In₃Au₂Ca (Pmc2₁) was studied in r2SCAN, where its unscreened Drude plasma frequency ħω_p equals 4.33 eV, its lowest of the three principal unscreened plasma energies equals 3.01 eV, its lowest-energy plasmon equals 11.14 eV, its localised surface plasmon Q factor (−ε_1/ε_2) for 633 nm light equals 0.80, its solar absorptivity of the opaque material equals 27 % and its fraction of daylight transmitted by a 10-nm-thick film equals 20 %. SrSb5 (C2/m) was studied in r2SCAN+rVV10, where its unscreened Drude plasma frequency ħω_p equals 5.22 eV, its lowest of the three principal unscreened plasma energies equals 3.31 eV, its lowest-energy plasmon equals 14.42 eV, its localised surface plasmon Q factor (−ε_1/ε_2) for 633 nm light equals 0.37, its solar absorptivity of the opaque material equals 29 % and its fraction of daylight transmitted by a 10-nm-thick film equals 17 %. RuO3 (P6322) was studied in r2SCAN, where its unscreened Drude plasma frequency ħω_p equals 2.41 eV, its lowest of the three principal unscreened plasma energies equals 1.95 eV, its lowest-energy plasmon equals 4.09 eV, its extent of the optically clear region above the plasmon energy equals 0.00 eV, its localised surface plasmon Q factor (−ε_1/ε_2) for 633 nm light equals 0.40 and its solar absorptivity of the opaque material equals 39 %. Within r2SCAN, PdNi₂Zr (P4/mmm) is found to have an unscreened Drude plasma frequency ħω_p of 2.43 eV, a lowest of the three principal unscreened plasma energies of 2.12 eV, a lowest-energy plasmon of 9.78 eV, a solar absorptivity of the opaque material of 40 %, a fraction of daylight transmitted by a 10-nm-thick film of 9 % and a width of the hyperbolic region of 0.00 eV. Ti5C4O (R-3m) was studied in r2SCAN, where its unscreened Drude plasma frequency ħω_p equals 3.84 eV, its lowest of the three principal unscreened plasma energies equals 3.57 eV, its lowest-energy plasmon equals 12.11 eV, its solar absorptivity of the opaque material equals 51 %, its fraction of daylight transmitted by a 10-nm-thick film equals 28 % and its width of the hyperbolic region equals 0.00 eV. BiBaO₃ (Pm3̄m) was studied in r2SCAN, where its unscreened Drude plasma frequency ħω_p equals 4.06 eV, its lowest-energy plasmon equals 1.80 eV, its interband absorption onset energy equals 2.73 eV, its extent of the optically clear region above the plasmon energy equals 0.93 eV, its solar absorptivity of the opaque material equals 51 % and its fraction of daylight transmitted by a 10-nm-thick film equals 96 %. Zn₂NiSr₂ (C2/m) was studied in r2SCAN, where its unscreened Drude plasma frequency ħω_p equals 3.26 eV, its lowest of the three principal unscreened plasma energies equals 2.66 eV, its lowest-energy plasmon equals 10.41 eV, its localised surface plasmon Q factor (−ε_1/ε_2) for 633 nm light equals 0.51, its solar absorptivity of the opaque material equals 35 % and its fraction of daylight transmitted by a 10-nm-thick film equals 34 %. Within r2SCAN, ErAl2Ge2 (P-3m1) is found to have an unscreened Drude plasma frequency ħω_p of 4.97 eV, a lowest of the three principal unscreened plasma energies of 1.84 eV, a lowest-energy plasmon of 15.64 eV, an interband absorption onset energy of 0.30 eV, a solar absorptivity of the opaque material of 48 % and a fraction of daylight transmitted by a 10-nm-thick film of 28 %. Within r2SCAN, SnPd₄Mg₂Y (R3̄m) is found to have an unscreened Drude plasma frequency ħω_p of 4.64 eV, a lowest of the three principal unscreened plasma energies of 3.74 eV, a lowest-energy plasmon of 12.84 eV, a localised surface plasmon Q factor (−ε_1/ε_2) for 633 nm light of 0.67, a solar absorptivity of the opaque material of 38 % and a fraction of daylight transmitted by a 10-nm-thick film of 38 %. Within r2SCAN, Zn₂Ni₆La₃ (Im3̄m) is found to have an unscreened Drude plasma frequency ħω_p of 2.07 eV, a lowest-energy plasmon of 12.81 eV, a localised surface plasmon Q factor (−ε_1/ε_2) for 633 nm light of 0.18, a solar absorptivity of the opaque material of 39 %, a fraction of daylight transmitted by a 10-nm-thick film of 20 % and an average interband dielectric loss factor ε″ over the 800–2500 nm band of 48. Al₄AuCu₃Y₂ (P4̄m2) was studied in r2SCAN, where its unscreened Drude plasma frequency ħω_p equals 5.59 eV, its lowest of the three principal unscreened plasma energies equals 4.87 eV, its lowest-energy plasmon equals 13.86 eV, its localised surface plasmon Q factor (−ε_1/ε_2) for 633 nm light equals 0.97, its solar absorptivity of the opaque material equals 35 % and its fraction of daylight transmitted by a 10-nm-thick film equals 46 %. Within r2SCAN, RhNi₂Sc₄ (R3̄m) is found to have an unscreened Drude plasma frequency ħω_p of 3.60 eV, a lowest of the three principal unscreened plasma energies of 3.41 eV, a lowest-energy plasmon of 12.42 eV, a localised surface plasmon Q factor (−ε_1/ε_2) for 633 nm light of 0.10, a solar absorptivity of the opaque material of 46 % and a fraction of daylight transmitted by a 10-nm-thick film of 35 %. Within r2SCAN, In₆PtY (P4/mmm) is found to have an unscreened Drude plasma frequency ħω_p of 4.13 eV, a lowest of the three principal unscreened plasma energies of 3.55 eV, a lowest-energy plasmon of 12.14 eV, a localised surface plasmon Q factor (−ε_1/ε_2) for 633 nm light of 0.11, a solar absorptivity of the opaque material of 34 % and a fraction of daylight transmitted by a 10-nm-thick film of 15 %. La2NiBeI (P-6m2) was studied in r2SCAN+rVV10, where its unscreened Drude plasma frequency ħω_p equals 2.47 eV, its lowest of the three principal unscreened plasma energies equals 0.48 eV, its lowest-energy plasmon equals 7.73 eV, its solar absorptivity of the opaque material equals 48 %, its fraction of daylight transmitted by a 10-nm-thick film equals 36 % and its width of the hyperbolic region equals 0.01 eV. Within r2SCAN, SnTi₄C₂P (P6̄m2) is found to have an unscreened Drude plasma frequency ħω_p of 3.00 eV, a lowest of the three principal unscreened plasma energies of 1.73 eV, a lowest-energy plasmon of 16.28 eV, a solar absorptivity of the opaque material of 47 %, a fraction of daylight transmitted by a 10-nm-thick film of 27 % and a width of the hyperbolic region of 0.00 eV. Within r2SCAN, Zr₅C₄O (Immm) is found to have an unscreened Drude plasma frequency ħω_p of 4.48 eV, a lowest of the three principal unscreened plasma energies of 2.93 eV, a lowest-energy plasmon of 16.38 eV, a solar absorptivity of the opaque material of 52 %, a fraction of daylight transmitted by a 10-nm-thick film of 55 % and a width of the hyperbolic region of 0.00 eV.